Computed values

* ScMgBi₂ (R3m, #160): r²SCAN+rVV10 zz component of the Sc electric-field-gradient tensor in its principal axis system 0.36 ×10²¹ V/m², Sc quadrupolar asymmetry parameter η_Q 0.00, magnitude of e²qQ/h at the Sc site 1.89 MHz, maximum scandium nuclear quadrupole resonance (NQR) frequency 0.406 MHz, zz component of the Mg electric-field-gradient tensor in its principal axis system -0.60 ×10²¹ V/m², Mg quadrupolar asymmetry parameter η_Q 0.00
* Ta₂MnFe (P4/mmm, #123): r²SCAN closest Ta–Mn contact distance 2.64 Å, closest Ta–Fe contact distance 2.65 Å
* Ti5VCo4 (P4/mmm): r²SCAN modulus of rigidity (G) 73.2 GPa, Young's modulus E 188 GPa, Poisson's ratio ν 0.29, mass per unit volume 6.37 g/cm^3, incompressibility K 146 GPa, universal anisotropic index 0.02
* Y₂Zn₃Ga (Pmm2, #25): r²SCAN elastic constant C11 99.3 GPa, elastic constant C12 49.8 GPa, elastic constant C13 47.6 GPa, elastic constant C22 170 GPa, elastic constant C23 40.4 GPa, elastic constant C33 173 GPa
* In₂USnCl₈ (P-1, #2): r²SCAN+rVV10 magnetic moment per atom 0.17 μB/atom
* Cr2MnSnN (P4/mmm): r²SCAN bare plasma frequency ω_pl 2.27 eV, root-mean-square Fermi velocity 2.59 ×10⁵ m/s, bulk resistivity × electron mean free path 27.2 ×10⁻¹⁶ Ω m², minimum plasma frequency 2.20 eV, Drude plasma energy (maximum over directions) 2.39 eV, figure of merit ρλ along the optimal transport axis 26.8 ×10⁻¹⁶ Ω m²
* Ti₂CoIrSb₂ (Pm, #6): r²SCAN mean net atomic charge of Ti from Bader analysis 1.45 e, mean net atomic charge of Co from Bader analysis -0.92 e, mean net atomic charge of Ir from Bader analysis -1.68 e, mean net atomic charge of Sb from Bader analysis -0.15 e
* Ti₂TaPt (Ama2, #40): r²SCAN logarithmic derivative of the magnetic moment with respect to volume 5.90, incompressibility K 193 GPa
* SmPd2Si (Pnma): r²SCAN bulk elastic modulus 130 GPa
* CaMn₂O₄ (I4₁/a, #88): r²SCAN+U in-plane (ab) electron effective mass 6.1 m0, electron m* (∥ c) 3.4 m0
* RhCu₆ (R-3m, #166): r²SCAN avg. Im ε_inter for λ from 800 to 2500 nm 50
* MnVS₃ (P2₁/m, #11): r²SCAN cell volume per atom 17.6 Å3/atom